Computed values

DD-PBE0 on HSE06 geometries gives a F–Cl defect pair (FO–ClO) in monoclinic ZrO<sub>2</sub> (charge +1, spin 1/2, on the O site with 3 Zr at a mean 2.09 Å and the O site with 3 Zr at a mean 2.09 Å, about C1 symmetry, nucleus: Zr with 7 O at 2.05 to 2.28 Å, 3.18 Å from the atom with the most spin) (remark: not checked against measurements) a quadrupolar coupling constant of ⁹¹Zr of -10.1 MHz.

PBEsol on HSE06 geometries gives Hf-site Mn (MnHf) in HfZrO<sub>4</sub> in Pc, No. 7 (polar orthorhombic phase, Hf and Zr in alternate (001) planes, charge 0, spin 3/2, about C1 symmetry, nucleus: Zr with 7 O at 2.03 to 2.31 Å, 3.38 Å from the atom with the most spin) (remark: not checked against measurements) a quadrupolar coupling constant of ⁹¹Zr of -25.9 MHz.